First-principles data

Formula & Symmetry & Functional & Remark & ΔH$_{mix}$ relative to OsIn$_{3}$ (P42/mnm) and FeIn$_{3}$ (P42/mnm) [meV atom⁻¹] \\
\hline
FeOs$_{3}$In$_{12}$ & #38 & TM & doubtful: it includes the strain energy of another functional's geometry & 2.906 \\